[PBEsol ΔSCF on r2SCAN geometries] tetragonal SrTiO3 in I4/mcm, Y on Ti's site, charge -1, atom: Sr with 12 O at 2.60 to 2.99 Å, 3.4 Å from the defect (remark: such values missed their lab check, which had only other elements): change in strontium 3d binding energy from its perfect-crystal value = 0.12 eV